Computed values

1. Ag11CuSn4 [No. 42]: PBE electronic density of states near the Fermi level (within about 0.4 eV) 0.279 states/eV per atom